At the WC level, PtCd3Ag (Cm) (remark: doubtful: it includes the strain energy of another functional's geometry) shows a formation energy referenced to the I4/m phases of PtAg$_{4}$ and PtCd$_{4}$ of -56.04 meV atom⁻¹.